Task: estimate the DFT-r2SCAN result for GdPt4Cd2 (I4/mmm).
Answer: magnetic moment per atom 1.02 Bohr magnetons per atom

Q: What does DFT-r2SCAN give for tetragonal B2CPt2Th (I4/mmm)?
A: The calculated density is 13.63 g cm⁻³, the energy relative to competing phases is 33 meV atom⁻¹, the atomisation energy per atom is 6.93 eV atom⁻¹ and the electronic density of states at the Fermi level N(E_F) is 0.42 per eV per atom.

In the lab, Mn2SiO4 (Pnma) shows a formation enthalpy of -1727.2 kJ/mol (olivine, 298.15 K).
Task: estimate the r²SCAN+U+rVV10 result for manganese orthosilicate olivine.
Answer: heat of formation -2.52 eV atom⁻¹

Q: What does DFT-PBE give for tetragonal Ba3Bi12Pd2 (I4/mmm)?
A: The magnetic moment per atom is 0.00 Bohr magnetons per atom.

Q: What does DFT-r2SCAN give for monoclinic CoCrPSi (P21) (non-spin-polarized)?
A: The bulk modulus B_0 is 192 GPa.

Q: What does r²SCAN+U give for tetragonal F6NiPtRb2 (P4/mmm)?
A: The volume is 15.1 Å³ per atom.

Task: estimate the DFT-r2SCAN result for tetragonal B4LaRu4 (P42/n).
Answer: heat of formation -0.53 eV atom⁻¹

Task: estimate the DFT-PBE result for Nd2ScSi2 (P4/mbm).
Answer: heat of formation -0.71 eV atom⁻¹

Task: estimate the DFT-r2SCAN result for K2CuCrF6 (Fm-3m).
Answer: calculated E_gap 1.06 eV

Q: What does DFT-HSE06 give for trigonal AlK3O6Sb2 (P-3m1)?
A: The calculated E_gap is 3.50 eV.

Q: What does DFT-PBE give for cubic Ba2CrO6Os (Fm-3m)?
A: The magnetic moment per atom is 0.00 Bohr magnetons per atom.

Q: What does DFT-r2SCAN give for hexagonal H2Ni2Th (P6/mmm)?
A: The calculated density is 10.34 g cm⁻³, the energy relative to competing phases is 78 meV atom⁻¹, the atomisation energy per atom is 4.37 eV atom⁻¹ and the electronic density of states at the Fermi level N(E_F) is 0.46 per eV per atom.

Q: What does r²SCAN+rVV10 with independent particles and HSE06's gap, at long wavelengths give for Cs2KAuF6 (P4/mmm) (gap: HSE06, wavelength: 589, thickness: 500)?
A: The zero-frequency IPA refractive index n(0) is 1.56 and the independent-particle birefringence Δn in the long-wavelength limit is 0.090.

Q: What does DFT-PBE give for MgRh6P4 (P-6m2)?
A: The magnetic moment per atom is 0.00 Bohr magnetons per atom.

Task: estimate the DFT-r2SCAN result for cubic AlGdLiSc (F-43m).
Answer: magnetic moment per atom 0.00 Bohr magnetons per atom

Task: estimate the r²SCAN+rVV10 result for tetragonal HgPoSn (P4/nmm).
Answer: calculated density 9.38 g cm⁻³, atomisation energy per atom 2.28 eV atom⁻¹ and electronic density of states at the Fermi level N(E_F) 0.099 per eV per atom